{"compound": "*ZrHBr3 + *H → *ZrBr3 + *H2 on ZrAl3(110) (D0₂₃, Al-terminated)", "method": "RPBE//rev-vdW-DF2", "remark": "only an estimate, as no saddle converged", "transition-state energy relative to the separately adsorbed reactants [eV]": 1.43}
{"compound": "sinoite (disilicon dinitride oxide)", "system": "Si-site vanadium, charge -2, spin 3/2, about C1 symmetry, nucleus: Si with 1 O at 1.64 Å and 3 N at 1.65 to 1.75 Å, 3.06 Å from the atom with the most spin", "method": "HSE06", "net spin within the atom's Voronoi cell [electrons]": 0.009, "s contribution to the site's PAW-sphere spin magnetisation [electrons]": 0.002, "p-projected spin magnetization within the atom's PAW sphere [electrons]": 0.002, "d-projected spin magnetization within the atom's PAW sphere [electrons]": 0.002}
{"compound": "zinc-blende gallium arsenide", "space_group": "F-43m, #216", "system": "(V_As–Ga_As) defect complex, energetically preferred configuration in each charge state", "method": "DD-r2SCAN", "Ω_rel for q = -1 with E_F at the valence-band maximum [Å3]": -5.2, "relaxation volume for q = -1, E_F at the CBM [Å3]": -23.5, "(dE_f/dε_∥)_min over orientations, (001) biaxial strain, tension positive, q = -1, E_F = E_VBM [meV/%]": -17, "max. slope of formation energy vs. (001) biaxial tensile strain across orientational variants of the defect, q = -1, E_F = VBM [meV/%]": 67, "rate of change of the formation energy with uniaxial-stress tensile strain along [110], q = -1, Fermi energy at the valence band edge, lowest value over orientations [meV/%]": -23, "max ∂E_form/∂ε for [110] uniaxial stress, tension positive, maximum taken over orientations, charge state q = -1, ε_F = VBM [meV/%]": 88}
{"compound": "amorphous ternary oxide containing indium and zinc in a mole ratio of 5 to 1", "system": "O atom (bonded to 3 In and 1 Zn; 3.39 Å from the defect) at an O vacancy (charge +2; the missing O was bonded to 3 In; nearest metals In at 2.5 Å, In at 2.6 Å, In at 2.6 Å, In at 3.4 Å and In at 3.4 Å)", "method": "r2SCAN", "remark": "not checked against measurements; a learned potential made the glass; without the cell's charged background, about 0.2 eV higher per unit of positive charge; with the core hole its sign may differ", "initial-state contribution to the O 1s binding energy shift from the average over O atoms in the defect-free film [eV]": 0.59, "initial-state O 1s core-level shift (CLS) from the same atom's binding energy in the pristine structure [eV]": 0.20}
{"compound": "a single In adatom on bare GaN(10-10)", "method": "PBEsol", "remark": "the same calculation in r2SCAN+rVV10 missed its lab check on barriers", "E_a for hopping along the fast-diffusion direction [eV]": 0.205, "hopping diffusion barrier E_hop along the next-easiest direction after the easiest [eV]": 0.816}
{"compound": "amorphous InGaZnO_x (In/Ga/Zn molar ratio 3/1/2)", "system": "Ga atom (bonded to 4 O; 3.78 Å from the defect) at interstitial H (charge +1; as a hydroxyl; nearest metals Zn at 2.4 Å, Zn at 2.5 Å, Zn at 2.7 Å, Zn at 2.8 Å and Ga at 3.1 Å)", "method": "r2SCAN", "remark": "not checked against measurements; a learned potential made the glass; without the cell's charged background, about 0.2 eV higher per unit of positive charge; with the core hole its sign may differ", "initial-state contribution to the Ga 1s binding energy shift from the average over Ga atoms in the defect-free film [eV]": 0.00, "initial-state Ga 1s core-level shift (CLS) from the same atom's binding energy in the pristine structure [eV]": 0.01}
{"compound": "ordered Hf0.5Zr0.5O2", "space_group": "Pc, #7", "system": "(Sc_Hf–N_O) defect complex, polar orthorhombic, layer-by-layer Hf/Zr ordering on (001), defect charge +1, total spin 1/2, O site (nearest neighbors: 2 Hf + 1 Zr, avg. 2.11 Å), defect point group ≈ C1", "method": "r2SCAN on HSE06 geometries", "sum of Hf atomic spin populations [electrons]": 0.01, "sum of N atomic spin populations [electrons]": 0.76, "sum of O atomic spin populations [electrons]": 0.23, "sum of Sc atomic spin populations [electrons]": 0.00, "sum of Zr atomic spin populations [electrons]": 0.00}
{"compound": "subsurface interstitial N under the Al/Ni-terminated NiAl(110) surface", "system": "the most weakly bound atom of an adsorbed layer of 10.0 N atoms/nm² (7 per cell), with the others left on the surface, most stable site up to 2.15 Å deep", "method": "rev-vdW-DF2", "remark": "the layer reconstructs the surface, and other reconstructions may be lower", "vibrational wavenumber of N in the frozen host (lowest of its three modes) [cm⁻¹]": 431, "ν_mid(N) (middle of 3 modes, fixed host) [cm⁻¹]": 533, "highest of three vibrational eigenfrequencies with only the N atom free to move [cm⁻¹]": 585}
{"compound": "reactant-side complex (gas-phase protolysis, RhCl3 + HBr → RhBrCl2 + HCl)", "system": "spin multiplicity 1", "method": "ωB97X-D3(BJ)", "remark": "a ground state's spin is unsure", "ΔS with respect to the free reactants at 298 K and 1 bar [J/(mol K)]": -123.2}
{"compound": "Co(0001) (clean surface)", "system": "ordered monolayer of the thiol C6H5F9S (R-SH → RS* + ½ H2, R = 1H,1H,2H,2H-perfluorohexyl), packing density 2.72 molecules/nm², 1 per supercell", "method": "r2SCAN+rVV10 on rev-vdW-DF2 geometries", "remark": "not checked against measurements; uncertain by about 0.2 μB", "coating-induced spin moment change of the ferromagnetic slab [μB per molecule]": 0.2}
{"compound": "rhodium silicide", "space_group": "Pnma, #62", "system": "Ag diffusing by the vacancy mechanism, Rh-substitutional, in a pair with V_Rh, axes chosen so that c > a > b, rich limits at Δμ_i = 0 or zero vacancy formation energy, whichever is reached first, without other compounds", "method": "r2SCAN", "remark": "this method missed its lab check; an upper bound; diffusion in real samples may be far faster", "Rh-rich activation energy for diffusion via equilibrium vacancies [eV]": 5.78, "Si-rich activation energy for diffusion via equilibrium vacancies [eV]": 4.09}
{"compound": "wurtzite aluminum nitride", "space_group": "P63mc, #186", "system": "(V_N–Y_Al) defect complex, charge +2, spin 1/2, about Cs symmetry, nucleus: Al with 4 N at 1.88 to 1.94 Å, 2.95 Å from the atom with the most spin, mean of 2 alike", "method": "DD-PBE0 on HSE06 geometries", "²⁷Al quadrupolar coupling constant [MHz]": 3.95, "net spin within the atom's Voronoi cell [electrons]": 0.004}